First-principles data

## 8H-SiC, +1% [11̄00] uniaxial strain
HSE06@PBE results
calculated band gap: 2.6 eV
measured: unstrained SiC (8H, P63mc): band gap = 2.86 eV (indirect, exciton gap)

## cubic perovskite YAlO3 (Pm-3m)
hybrid DFT (HSE06) results
calculated band gap: 4.3 eV

## monoclinic BiMnSe₃ (C2/m, No. 12)
rev-vdW-DF2 results
calculated band gap: 0.0 eV

## tetragonal CuAgAl₂Se₄ (I4̄, No. 82)
PBE+D3(BJ) results
calculated band gap: 1.0 eV

## zinc-blende BP, -3% (001) biaxial strain
B3LYP results
calculated band gap: 2.3 eV
measured: unstrained BP (zinc blende, F-43m): band gap = 2.0 eV

## cubic ordered CdSe₀.₇₅S₀.₂₅ (P4̄3m, No. 215), -0.5% (001) biaxial strain
DFT (PBE) results
calculated band gap: 0.6 eV

## tetragonal Pt₂RhCu₉ (P4/mmm, No. 123)
LAK results
calculated band gap: 0.0 eV

## orthorhombic TiMo₃Ru₄ (Cmmm, No. 65), fixed TiNb₃Ru₄ cell
BLYP results
calculated band gap: 0.0 eV

## tetragonal Zn₂Bi (I4₁/amd, No. 141)
DFT (r2SCAN) results
calculated band gap: 0.0 eV

## tetragonal SbTe₄ (P4/mcc, No. 124), -2.25% (001) biaxial strain
revPBE results
calculated band gap: 0.0 eV

## rhombohedral Ti₄NbN₅ (R3̄m, No. 166), +0.8% [0001] uniaxial strain
DFT (r2SCAN) results
calculated band gap: 0.0 eV

## AuBi3 (Fm-3m)
DFT-LDA results
calculated band gap: 0.0 eV

## cubic Mg₄ZrN₄ (P4̄3m, No. 215)
GW (G0W0@PBEsol) results
calculated band gap: 3.3 eV

## rhombohedral Al₃B₂P₂As₃ (R3m, No. 160), -1% (112̄0) biaxial strain
DFT (PBE) results
calculated band gap: 0.6 eV

## hexagonal ZnS
DFT (PBE) results
calculated band gap: 2.1 eV
measured: band gap = 3.91 eV (2H, 2 K, gap at Gamma)

## rhombohedral Li₂NbBiSe₆ (R3̄, No. 148)
DFT (PBE) results
calculated band gap: 0.0 eV